DFT results

At the r2SCAN level, SrCaSi (Pnma) shows a total magnetic moment per atom of 0.0 μB per atom.